According to r2SCAN+rVV10, the (001) facet of monoclinic AuBaSbTe3 (No. 11) (Te-terminated, with Sb, Te and Ba beneath) has a mean tensile surface stress (τ11 + τ22)/2 of 0.8 N/m. At the DFT (r2SCAN) level, the (100) surface of CuMnFeS4 (P4122) (ending in half a plane of S over half a plane of Mn, half a plane of S and Cu2MnFeS4) shows a mean tensile surface stress (τ11 + τ22)/2 of -0.1 N/m. At the DFT (r2SCAN) level, the (10-10) surface of YMgCu2 (P63/mmc) (ending in half a plane of Mg over YCu2) shows a mean tensile surface stress (τ11 + τ22)/2 of 1.1 N/m. At the DFT (r2SCAN) level, the (0001) facet of rhombohedral LaNi9Y2 (No. 166) (terminated by half a plane of Ni, with Y beneath) shows a mean tensile surface stress (τ11 + τ22)/2 of 3.4 N/m. According to DFT (r2SCAN), the (21-30) facet of wurtzite AsGa (AsGa-terminated, with AsGa beneath) has a mean tensile surface stress (τ11 + τ22)/2 of 0.4 N/m. At the DFT (r2SCAN) level, the (110) facet of tetragonal Si2Ta (No. 139) (Si2Ta-terminated, with Si2Ta beneath) shows a mean tensile surface stress (τ11 + τ22)/2 of 2.9 N/m. According to DFT (r2SCAN), the (10-11) facet of 2H-CuInO2 (terminated by half a plane of In, with O beneath) has a mean tensile surface stress (τ11 + τ22)/2 of 0.4 N/m. At the r2SCAN+rVV10 level, the (101) facet of orthorhombic AsS3Sb (No. 62) (S-terminated, with S beneath) shows a mean tensile surface stress (τ11 + τ22)/2 of 0.2 N/m. At the DFT (r2SCAN) level, the (100) surface of Fe3Al2Si4 (Cmcm) (ending in Fe3Al2Si4 over Fe3Al2Si4) shows a mean tensile surface stress (τ11 + τ22)/2 of 1.4 N/m. At the DFT (r2SCAN) level, the (001) surface of TiRuSi (Pnma) (ending in Ti over Si) shows a mean tensile surface stress (τ11 + τ22)/2 of 1.2 N/m. At the DFT (r2SCAN) level, the (10-2) facet of monoclinic CaP7 (No. 14) (CaP-terminated, with 2 P beneath) shows a mean tensile surface stress (τ11 + τ22)/2 of 0.2 N/m. At the DFT (r2SCAN) level, the (103) facet of tetragonal B2BaIr2 (No. 139) (terminated by half a plane of Ba, with B beneath) shows a mean tensile surface stress (τ11 + τ22)/2 of -1.0 N/m. At the DFT (r2SCAN) level, the (10-10) facet of hexagonal RhSnTh (No. 189) (terminated by half a plane of RhSnTh, with Sn beneath) shows a mean tensile surface stress (τ11 + τ22)/2 of 1.6 N/m. At the DFT (r2SCAN) level, the (001) facet of orthorhombic CrPTa (No. 62) (Ta-terminated, with P beneath) shows a mean tensile surface stress (τ11 + τ22)/2 of 2.0 N/m. At the r2SCAN+rVV10 level, the (0001) surface of LaI (P63/mmc) (ending in half a plane of I over La) shows a mean tensile surface stress (τ11 + τ22)/2 of 0.4 N/m. At the DFT (r2SCAN) level, the (10-14) facet of hexagonal As2NiY2 (No. 194) (As-terminated, with Y beneath) shows a mean tensile surface stress (τ11 + τ22)/2 of 1.2 N/m.